DFT results

r²SCAN gives an O atom (of a hydroxyl; neighbours Ga at 1.84 Å (which has 4 O), Zn at 2.00 Å (5 O); H at 1.001 Å; 1.0 Å from the defect) at interstitial H (charge -1; as a hydroxyl; nearest metals Ga at 2.2 Å, In at 2.5 Å, Zn at 2.6 Å, Ga at 2.7 Å and Ga at 2.8 Å) in amorphous InGaZnO4 (cooled at 3 K/ps) (remark: not checked against measurements; a learned potential made the glass; it may ionize in a larger cell; metals trap two of the electrons, and in HSE06 such forms are almost never as stable as charge +1; includes a lasting rearrangement of the glass; without the cell's charged background, about 0.2 eV higher per unit of positive charge; with the core hole its sign may differ) an initial-state O 1s binding energy relative to the average for oxygen in the defect-free film of 0.41 eV and an initial-state contribution to the O 1s binding energy shift, referenced to the same atom with no defect present of 0.85 eV.